{"compound": "AsK2Mg2Sb", "space_group": "No. 74", "method": "DFT-LDA", "remark": "doubtful: it includes the strain energy of another functional's geometry", "enthalpy of mixing ΔH_mix from the P4/nmm end members KMgAs and KMgSb [meV per atom]": 9.659}